First-principles data

* Al7CrO10(OH)4 (P1, No. 1): r²SCAN+U E_hull (compound itself excluded from the hull) 40 meV atom⁻¹
* NiFeOF3 (C2/m, No. 12): r²SCAN+rVV10 E_hull (compound itself excluded from the hull) 40 meV atom⁻¹
* Li4Ge7O16 (R-3m, No. 166): r2SCAN meta-GGA E_hull (compound itself excluded from the hull) 36 meV atom⁻¹
* CsKAgSb (Ama2, No. 40): r²SCAN+rVV10 E_hull (compound itself excluded from the hull) 29 meV atom⁻¹
* Nb3Se2I4 (Cc, No. 9): r²SCAN+rVV10 E_hull (compound itself excluded from the hull) 79 meV atom⁻¹
* Mn2VCl6 (R-3, No. 148): DFT (PBE) E_hull (compound itself excluded from the hull) -6 meV atom⁻¹
* ZrTa2Te6 (P-31m, No. 162): r²SCAN+D4 E_hull (compound itself excluded from the hull) 43 meV atom⁻¹, density of states at the Fermi level 0.57 per eV per atom
* Ag2AuCl4 (Cmmm, No. 65): r²SCAN+rVV10 E_hull (compound itself excluded from the hull) 40 meV atom⁻¹